GGA-PBEsol predicts that Li2HgSiSSe3 (Cm) has a volume per atom of 22.9 Å^3/atom.
r²SCAN gives Mg$_{3}$Pt$_{4}$Ga (P4/mmm) a bulk modulus B$_{0}$ of 147 GPa.
HSE predicts that KAgC2N2 (R-3m) has a calculated smallest direct gap of 4.724 eV and a median of the optical transition energies of 10.07 eV.
GGA-PBEsol predicts that TiTa$_{4}$Fe$_{5}$ (P4/mmm) (-1.2% equibiaxial strain in (001)) (remark: doubtful) has a net magnetic moment μ of 0.35 μ_B/atom.
PET-OMat-S (machine-learned potential) predicts that Al$_{4}$MnCu (P4/mmm) (remark: without LO-TO splitting) has a highest Γ-point phonon frequency of 457 1/cm.
r²SCAN predicts that VFeAu$_{4}$ (Cmmm) (remark: doubtful) has a Hill-averaged shear modulus G$_{H}$ of 23.77 GPa, an E$_{VRH}$ of 67.38 GPa, a maximum zone-centre phonon frequency ω$_{max}$ of the modelled cell of 234.1 1/cm, a Poisson's ratio from the Hill-averaged bulk and shear moduli of 0.417, a longitudinal sound speed in the polycrystalline material of 3.337 km/s and a polycrystalline shear wave velocity of 1.256 km/s.
HSE predicts that Li9BiSb2 (Immm) (+1.5% biaxial strain in the (001) plane) (remark: doubtful: the step to a band edge, which was taken from another method's bands, may not hold here) has a calculated smallest direct gap of 1.156 eV.
HISS gives C$_{6}$H$_{6}$IAs (P2$_{1}$/m) a CBM effective mass of 1.29 m_0.
GGA-PBEsol predicts that HgMg$_{2}$S$_{2}$Se (P3m1) (remark: doubtful) has a static k value of 11.2.
GGA-PBEsol gives Cu$_{2}$MnSiSSe$_{3}$ (Cm) (cell parameters taken from Cu$_{2}$CdSiSSe$_{3}$) a Hill-averaged shear modulus G$_{H}$ of 25.69 GPa, an E$_{VRH}$ of 67.48 GPa, a largest on-site spin moment of 4.186 μ_B, a Poisson's ratio from the Hill-averaged bulk and shear moduli of 0.313, a longitudinal sound speed in the polycrystalline material of 4.481 km/s and a polycrystalline shear wave velocity of 2.336 km/s.
HSE gives Mg3HfTi2Ag6 (Cmmm) (+1% uniaxial strain along [100]) a calculated electronic band gap of 0.00 eV.
HSE gives CdBe3S3Te (R3m) a calculated smallest direct gap of 2.259 eV.